{"formula": "In15HgO24", "sg": "P-1, triclinic", "xc": "r²SCAN", "remark": "the magnetic order is undecided", "maximum magnetic moment on an individual atom [Bohr magnetons]": 0.22, "saturation magnetization [T]": 0.02, "energy advantage of parallel spin alignment over the best alternative arrangement [meV per magnetic atom]": -0.1}
{"formula": "Ni17Dy6Si6", "sg": "Fm-3m, cubic", "xc": "r²SCAN", "remark": "4f moments left out", "maximum magnetic moment on an individual atom [Bohr magnetons]": 0.52, "saturation magnetization [T]": 0.06, "abs((N_↑ − N_↓)/(N_↑ + N_↓)) at EF [%]": 7}
{"formula": "Fe2MnB", "sg": "Pnma, orthorhombic", "xc": "r²SCAN", "maximum magnetic moment on an individual atom [Bohr magnetons]": 3.05, "saturation magnetization [T]": 2.20, "abs((N_↑ − N_↓)/(N_↑ + N_↓)) at EF [%]": 27, "energy advantage of parallel spin alignment over the best alternative arrangement [meV per magnetic atom]": 121}
{"formula": "MoRh2O6", "sg": "P42/mnm, tetragonal", "xc": "r2SCAN+U", "maximum magnetic moment on an individual atom [Bohr magnetons]": 0.69, "saturation magnetization [T]": 0.00, "abs((N_↑ − N_↓)/(N_↑ + N_↓)) at EF [%]": 67}
{"formula": "Mg4CuO5", "sg": "C2/m, monoclinic", "xc": "r2SCAN+U", "maximum magnetic moment on an individual atom [Bohr magnetons]": 0.67, "saturation magnetization [T]": 0.00, "energy advantage of parallel spin alignment over the best alternative arrangement [meV per magnetic atom]": -34}
{"formula": "NbTeSe", "sg": "P-3m1, trigonal", "xc": "r2SCAN+rVV10", "remark": "the magnetic order is undecided", "maximum magnetic moment on an individual atom [Bohr magnetons]": 0.54, "saturation magnetization [T]": 0.14, "abs((N_↑ − N_↓)/(N_↑ + N_↓)) at EF [%]": 59, "energy advantage of parallel spin alignment over the best alternative arrangement [meV per magnetic atom]": 0.0}
{"formula": "BaY4Ga4", "sg": "Pmmn", "xc": "r2SCAN+rVV10", "remark": "the magnetic order is undecided", "maximum magnetic moment on an individual atom [Bohr magnetons]": 0.11, "saturation magnetization [T]": 0.04, "abs((N_↑ − N_↓)/(N_↑ + N_↓)) at EF [%]": 43}
{"formula": "Fe11O12", "sg": "P-1, triclinic", "xc": "r2SCAN+U", "maximum magnetic moment on an individual atom [Bohr magnetons]": 3.88, "saturation magnetization [T]": 0.00, "energy advantage of parallel spin alignment over the best alternative arrangement [meV per magnetic atom]": -52}
{"formula": "Co2LiO4", "sg": "Imma, orthorhombic", "xc": "r2SCAN+U", "maximum magnetic moment on an individual atom [Bohr magnetons]": 1.07, "saturation magnetization [T]": 0.00, "energy advantage of parallel spin alignment over the best alternative arrangement [meV per magnetic atom]": -18}
{"formula": "GaFe2Te", "sg": "P-62m, hexagonal", "xc": "r²SCAN", "maximum magnetic moment on an individual atom [Bohr magnetons]": 2.80, "saturation magnetization [T]": 0.00, "abs((N_↑ − N_↓)/(N_↑ + N_↓)) at EF [%]": 0.00, "energy advantage of parallel spin alignment over the best alternative arrangement [meV per magnetic atom]": -29}
{"formula": "UPd2Se4", "sg": "I41/a, tetragonal", "xc": "r²SCAN", "maximum magnetic moment on an individual atom [Bohr magnetons]": 2.07, "saturation magnetization [T]": 0.15, "energy advantage of parallel spin alignment over the best alternative arrangement [meV per magnetic atom]": 1}
{"formula": "PrMnB4", "sg": "I4/mmm", "xc": "r²SCAN", "remark": "4f moments left out", "maximum magnetic moment on an individual atom [Bohr magnetons]": 2.47, "saturation magnetization [T]": 0.00, "abs((N_↑ − N_↓)/(N_↑ + N_↓)) at EF [%]": 0.00, "energy advantage of parallel spin alignment over the best alternative arrangement [meV per magnetic atom]": -155}
{"formula": "Co5Ni4Al11", "sg": "R-3m", "xc": "r²SCAN", "maximum magnetic moment on an individual atom [Bohr magnetons]": 0.65, "saturation magnetization [T]": 0.00, "abs((N_↑ − N_↓)/(N_↑ + N_↓)) at EF [%]": 0.00, "energy advantage of parallel spin alignment over the best alternative arrangement [meV per magnetic atom]": -9}
{"formula": "V2GeAs3", "sg": "C2/m, monoclinic", "xc": "r²SCAN", "remark": "the magnetic order is undecided", "maximum magnetic moment on an individual atom [Bohr magnetons]": 0.50, "saturation magnetization [T]": 0.00, "abs((N_↑ − N_↓)/(N_↑ + N_↓)) at EF [%]": 0.00, "energy advantage of parallel spin alignment over the best alternative arrangement [meV per magnetic atom]": -2}
{"formula": "CdPt2Ru3O12", "sg": "Cmmm", "xc": "r²SCAN", "maximum magnetic moment on an individual atom [Bohr magnetons]": 0.97, "saturation magnetization [T]": 0.00, "abs((N_↑ − N_↓)/(N_↑ + N_↓)) at EF [%]": 0.00}
{"formula": "CoMg2N2", "sg": "Cmme, orthorhombic", "xc": "r2SCAN+rVV10", "maximum magnetic moment on an individual atom [Bohr magnetons]": 2.02, "saturation magnetization [T]": 0.00, "energy advantage of parallel spin alignment over the best alternative arrangement [meV per magnetic atom]": -109}
{"formula": "Nb6In5NiO24", "sg": "P-1, triclinic", "xc": "r²SCAN", "maximum magnetic moment on an individual atom [Bohr magnetons]": 1.91, "saturation magnetization [T]": 0.00, "energy advantage of parallel spin alignment over the best alternative arrangement [meV per magnetic atom]": -4.9}
{"formula": "Mo4V2N7", "sg": "P63/mcm, hexagonal", "xc": "r²SCAN", "maximum magnetic moment on an individual atom [Bohr magnetons]": 0.99, "saturation magnetization [T]": 0.00, "abs((N_↑ − N_↓)/(N_↑ + N_↓)) at EF [%]": 0.00, "energy advantage of parallel spin alignment over the best alternative arrangement [meV per magnetic atom]": -82}
{"formula": "Ta4Cu3O12", "sg": "C2/m, monoclinic", "xc": "r2SCAN+U", "maximum magnetic moment on an individual atom [Bohr magnetons]": 0.33, "saturation magnetization [T]": 0.00, "energy advantage of parallel spin alignment over the best alternative arrangement [meV per magnetic atom]": -2}
{"formula": "hexagonal Co2Ge", "sg": "P63/mmc", "xc": "r²SCAN", "maximum magnetic moment on an individual atom [Bohr magnetons]": 1.57, "saturation magnetization [T]": 0.00, "abs((N_↑ − N_↓)/(N_↑ + N_↓)) at EF [%]": 0.00, "energy advantage of parallel spin alignment over the best alternative arrangement [meV per magnetic atom]": -16}
{"formula": "2H-niobium diselenide", "xc": "r2SCAN+rVV10", "remark": "the magnetic order is undecided", "maximum magnetic moment on an individual atom [Bohr magnetons]": 0.53, "saturation magnetization [T]": 0.15, "abs((N_↑ − N_↓)/(N_↑ + N_↓)) at EF [%]": 62, "energy advantage of parallel spin alignment over the best alternative arrangement [meV per magnetic atom]": 3}
{"formula": "perovskite NiNdO3", "sg": "Pnma, orthorhombic", "xc": "r2SCAN+U", "remark": "4f moments left out", "maximum magnetic moment on an individual atom [Bohr magnetons]": 1.42, "saturation magnetization [T]": 0.21, "abs((N_↑ − N_↓)/(N_↑ + N_↓)) at EF [%]": 100, "energy advantage of parallel spin alignment over the best alternative arrangement [meV per magnetic atom]": 38, "observed": "ordered moment = 2 μB (perovskite, for Nd, 0.2 K, large-moment Nd site)"}
{"formula": "V6Y5SrO24", "sg": "I-4m2, tetragonal", "xc": "r2SCAN+U", "remark": "the magnetic order is undecided", "maximum magnetic moment on an individual atom [Bohr magnetons]": 0.07, "saturation magnetization [T]": 0.02, "abs((N_↑ − N_↓)/(N_↑ + N_↓)) at EF [%]": 83, "energy advantage of parallel spin alignment over the best alternative arrangement [meV per magnetic atom]": 1}
{"formula": "V3HfSr4O12", "sg": "Pnnm, orthorhombic", "xc": "r2SCAN+U", "maximum magnetic moment on an individual atom [Bohr magnetons]": 0.81, "saturation magnetization [T]": 0.14, "energy advantage of parallel spin alignment over the best alternative arrangement [meV per magnetic atom]": 3}
{"formula": "GaInMnS4", "sg": "P3m1, trigonal", "xc": "r2SCAN+U+rVV10", "maximum magnetic moment on an individual atom [Bohr magnetons]": 4.14, "saturation magnetization [T]": 0.00, "abs((N_↑ − N_↓)/(N_↑ + N_↓)) at EF [%]": 0.00, "energy advantage of parallel spin alignment over the best alternative arrangement [meV per magnetic atom]": -71}
{"formula": "AlZr6C4", "sg": "Cmcm, orthorhombic", "xc": "r²SCAN", "remark": "the magnetic order is undecided", "maximum magnetic moment on an individual atom [Bohr magnetons]": 0.05, "saturation magnetization [T]": 0.02, "abs((N_↑ − N_↓)/(N_↑ + N_↓)) at EF [%]": 4}
{"formula": "LaFeSi", "sg": "P4/nmm", "xc": "r²SCAN", "maximum magnetic moment on an individual atom [Bohr magnetons]": 2.42, "saturation magnetization [T]": 0.00, "abs((N_↑ − N_↓)/(N_↑ + N_↓)) at EF [%]": 0.00, "energy advantage of parallel spin alignment over the best alternative arrangement [meV per magnetic atom]": -152}
{"formula": "TiAgP2S6", "sg": "C2, monoclinic", "xc": "r2SCAN+rVV10", "remark": "the magnetic order is undecided", "maximum magnetic moment on an individual atom [Bohr magnetons]": 0.79, "saturation magnetization [T]": 0.06, "energy advantage of parallel spin alignment over the best alternative arrangement [meV per magnetic atom]": 1}
{"formula": "BiTiRuO6", "sg": "P312", "xc": "r2SCAN+rVV10", "maximum magnetic moment on an individual atom [Bohr magnetons]": 1.53, "saturation magnetization [T]": 0.00, "energy advantage of parallel spin alignment over the best alternative arrangement [meV per magnetic atom]": -39}
{"formula": "Ir3Fe2", "sg": "R-3m, rhombohedral", "xc": "r²SCAN", "maximum magnetic moment on an individual atom [Bohr magnetons]": 3.08, "saturation magnetization [T]": 0.00, "abs((N_↑ − N_↓)/(N_↑ + N_↓)) at EF [%]": 0.00, "energy advantage of parallel spin alignment over the best alternative arrangement [meV per magnetic atom]": -61}
{"formula": "CoNb2Si2", "sg": "Immm, orthorhombic", "xc": "r²SCAN", "remark": "the magnetic order is undecided", "maximum magnetic moment on an individual atom [Bohr magnetons]": 0.41, "saturation magnetization [T]": 0.07, "abs((N_↑ − N_↓)/(N_↑ + N_↓)) at EF [%]": 22, "energy advantage of parallel spin alignment over the best alternative arrangement [meV per magnetic atom]": 1}
{"formula": "In17Ir4La19", "sg": "P4/m, tetragonal", "xc": "r²SCAN", "remark": "the magnetic order is undecided", "maximum magnetic moment on an individual atom [Bohr magnetons]": 0.18, "saturation magnetization [T]": 0.00, "abs((N_↑ − N_↓)/(N_↑ + N_↓)) at EF [%]": 0.00, "energy advantage of parallel spin alignment over the best alternative arrangement [meV per magnetic atom]": -3}